With phonons alone in PBEsol, at 300 K, we obtain for LiMg3In2 (P-62m) an electron mean free path at 300 K of 9.2 nm.